First-principles data

Compound & Symmetry & System & Theory & Result \\
\hline
Na3Ag3Sb2 & R-3m, No. 166 & +2% uniaxial strain along [0001], other dimensions held & HSE06 hybrid DFT & lowest optical phonon at the zone centre (negative if imaginary) 40.16 cm⁻¹ \\
BaLu2S4 & Fd-3m, No. 227 & - & r2SCAN meta-GGA & lowest optical phonon at the zone centre (negative if imaginary) 56.61 cm⁻¹; mean electronic relative permittivity 4.768; long-wavelength refractive index (mean over directions) 2.183; birefringence (extraordinary less ordinary index) 0.000 \\
Rb3CuI2 & Immm & - & MACE-MPA-0 (machine-learned potential) & lowest optical phonon at the zone centre (negative if imaginary) 30.33 cm⁻¹ \\
B3PAsSb & P3m1 & -0.75% biaxial strain in the (0001) plane & PET-MAD-S 1.6 (machine-learned potential) & lowest optical phonon at the zone centre (negative if imaginary) 101.2 cm⁻¹; mean lattice thermal conductivity at 300 K 201.3 W/(m K); lattice thermal conductivity across the c axis at 300 K 251.1 W/(m K); lattice thermal conductivity along the c axis at 300 K 101.5 W/(m K); mean lattice thermal conductivity at 300 K with a single isotope of each element 235.0 W/(m K) \\